ordered MgSn0.5Si0.5O3 [R3, No. 146] (uniaxial [0001] strain of +3.6%) was studied in DFT (PBE), where its lattice parameter along the a axis equals 5.063 angstrom, its unit-cell parameter c equals 14.28 angstrom, its volumetric mass density equals 4.581 g/cm³, its average distance from each atom to its closest neighbor equals 1.906 angstrom, its minimum first-shell distance around Sn equals 2.047 angstrom and its longest Sn bond length in the first coordination shell equals 2.130 angstrom.

Within MACE-MPA-0 (machine-learned potential), Ti3Mo3CN5 [P3m1, No. 156] is found to have a lowest optical-branch frequency at the BZ center (negative for an imaginary mode) of -102.2 cm^-1.